DFT results

According to r2SCAN, Mo-for-Si substitution at the CSL interface of tetragonal MoSi2(110) and WC-type TaN(0001) (N-terminated) (most stable site, one antisite atom per 0.71 nm², matched at 4:9 surface cells, rotated by 0.1°, TaN strained by 2.8% and 2.5%) (remark: an idealized interface, with no sites tried inside the TaN) has a nearest-neighbor Mo-N distance from the antisite atom of 1.92 Å, a shortest Mo-Mo bond length at the antisite atom of 2.62 Å, a Mo-antisite Bader charge of 1.43 e, a Hirshfeld atomic magnetic moment of the Mo antisite atom of 0.00 μB and a volume of the Voronoi polyhedron around the Mo antisite atom of 14.1 Å^3.